Computed values

formula & space group & case & functional & V_Al formation energy (RPA-corrected) [eV] \\
\hline
calcite-type AlBO3 & R-3c & neutral Al vacancy & r2SCAN with the RPA's correction & 15.19 \\